Computed values

K2NiF4-type F4MgRb2 (+3% uniaxial strain along [100]) was studied in DD-PBE0 (remark: doubtful: the differences between the cells may be largely numerical noise or rounding), where its calculated E_g^dir equals 12.04 eV.